Calculated properties

PBEsol run on a 2-atom Sn cluster on Rh(111), lowest form found, unreacted with the surface (remark: the same calculation in r2SCAN+rVV10 missed its lab check; the program warned about an electronic state) finished: mean adsorption energy per atom relative to free atoms (positive = exothermic) = 5.08 eV
rev-vdW-DF2 run on a 2-atom Nb cluster on bare Ge(100), with buckled dimers (p(2×2)), lowest form found, unreacted with the surface (remark: the same calculation in r2SCAN+rVV10 missed its lab check; may include a change of the surface itself; rests on an intact structure that is metastable against reacting with the surface; the program warned about an electronic state) finished: mean adsorption energy per atom relative to free atoms (positive = exothermic) = 5.98 eV
PBEsol run on Pt_3 cluster on monolayer MoSe2, lowest form found, unreacted with the surface (remark: the same calculation in r2SCAN+rVV10 missed its lab check; the program warned about an electronic state) finished: mean adsorption energy per atom relative to free atoms (positive = exothermic) = 3.92 eV
HSE06+D3(BJ)//r²SCAN+rVV10 run on adsorbed Sn cluster of size n = 2 on an isolated MoS2 monolayer with a 1/16 fraction of S vacancies in its top S plane, lowest form found, unreacted with the surface (remark: the same calculation in r2SCAN+rVV10 missed its lab check; the flat form isn't level) finished: mean adsorption energy per atom relative to free atoms (positive = exothermic) = 3.58 eV
PBEsol run on a 6-atom Sn cluster on monolayer 1T-HfS2, lowest form found, unreacted with the surface (remark: the same calculation in r2SCAN+rVV10 missed its lab check; the program warned about an electronic state) finished: mean adsorption energy per atom relative to free atoms (positive = exothermic) = 2.98 eV
rev-vdW-DF2 run on Pt_3 cluster on monolayer MoTe2, lowest form found, unreacted with the surface (remark: the same calculation in r2SCAN+rVV10 missed its lab check; the program warned about an electronic state) finished: mean adsorption energy per atom relative to free atoms (positive = exothermic) = 3.80 eV
HSE06+D3(BJ)//r²SCAN+rVV10 run on 6-atom Rh cluster on the hydroxylated m-HfO2 (-111) surface, with terminal and bridging OH coverages of 2.3 and 2.3 nm⁻², lowest form found, unreacted with the surface (remark: the same calculation in r2SCAN+rVV10 missed its lab check) finished: mean adsorption energy per atom relative to free atoms (positive = exothermic) = 3.13 eV
rev-vdW-DF2 run on a 6-atom Nb cluster on monolayer 1T-PtSe2, lowest form found, unreacted with the surface (remark: the same calculation in r2SCAN+rVV10 missed its lab check; a much lower form may have been missed; a larger cell may hold a lower, longer shape; rests on an intact structure that is metastable against reacting with the surface; the program warned about an electronic state; the flat form isn't level) finished: mean adsorption energy per atom relative to free atoms (positive = exothermic) = 5.35 eV
rev-vdW-DF2 run on a 6-atom Nb cluster on bare GaN(10-10), lowest form found, unreacted with the surface (remark: the same calculation in r2SCAN+rVV10 missed its lab check; a larger cell may hold a lower, longer shape; rests on an intact structure that is metastable against reacting with the surface; the program warned about an electronic state; the flat form isn't level) finished: mean adsorption energy per atom relative to free atoms (positive = exothermic) = 5.96 eV
RPBE run on 3-atom Bi cluster on Ru(0001) covered by a full monolayer of H in fcc hollow sites, lowest form found, unreacted with the surface (remark: the same calculation in r2SCAN+rVV10 missed its lab check) finished: mean adsorption energy per atom relative to free atoms (positive = exothermic) = 2.16 eV
HSE06+D3(BJ)//r²SCAN+rVV10 run on clean m-WO3(001) surface with an adsorbed Ir_6 cluster, lowest form found, unreacted with the surface (remark: the same calculation in r2SCAN+rVV10 missed its lab check) finished: mean adsorption energy per atom relative to free atoms (positive = exothermic) = 4.52 eV, E_frag (4 + 2 atoms, fragments adsorbed) = 3.28 eV
PBEsol run on Nb_5 cluster on monolayer WS2, lowest form found, unreacted with the surface (remark: the same calculation in r2SCAN+rVV10 missed its lab check; the program warned about an electronic state) finished: mean adsorption energy per atom relative to free atoms (positive = exothermic) = 5.24 eV